## missing O atom near the interface of amorphous HfO2 with amorphous SiO2, at a depth of 5.5 Å in amorphous SiO2 from interface 1
HISS results
remark: one site in one model; the same calculation in HSE06 missed its lab check
ε(+2/0) − E_VBM, a-HfO2: 1.93 eV

## In-Ga-Zn oxide (amorphous, 3:2:1 metal atomic ratio), Ga atom (neighbours O at 1.87, 1.87 and 1.95 Å; H at 1.61 and 2.00 Å; nearest metal Zn at 3.17 Å; 1.61 Å from the defect) at an O vacancy holding two H (charge 0; as two H on metals; the missing O was bonded to 1 In, 1 Ga and 1 Zn; nearest metals Ga at 1.8 Å, Zn at 1.9 Å, In at 2.2 Å, Ga at 3.2 Å and Ga at 3.5 Å)
LAK ΔSCF on r2SCAN geometries results
remark: not checked against measurements; a learned potential made the glass
ΔE_B(Ga 2p) with respect to the pristine-film Ga average: -0.13 eV